First-principles data

NHN on the (111) surface of rhodium was studied in rev-vdW-DF2, where its smallest bond length between N of the adsorbate and Rh of the surface equals 1.93 Å, its N–N bond length in the adsorbate equals 1.25 Å and its internal N-H bond length of the adsorbate equals 1.03 Å.